crystal, system, theory, remark, result
(1̄11) facet of monoclinic HfO₂ hydroxylated to 2.3 terminal and 2.3 bridging OH sites per nm², "band of the rock of CH2 bonded to Al and C (mixed with the Al-C stretch of CH2 bonded to Al and C; the lower in wavenumber of 2 such; one mode per cell) at the reacting site after the step O-H* + AlEt3 → O-AlEt2* + C2H6, 1.3 nm² cell", r2SCAN+rVV10, such values missed their lab check in r2SCAN+rVV10; the product may have lower forms, harmonic normal-mode frequency 555 cm⁻¹
α-cristobalite SiO₂(101) with 4.9 NH₂ per nm², "etch step (*O)3SiF + HCl(g) → (*O)2SiClF + *OH (HCl breaking the Si-O back bond), 1.63 nm² cell", HSE06-D3(BJ)//r2SCAN+rVV10 with a CCSD(T) cluster correction, "not checked against measurements; the surface is metastable, as it has a lower form", reaction energy from separated reactants to product 0.80 eV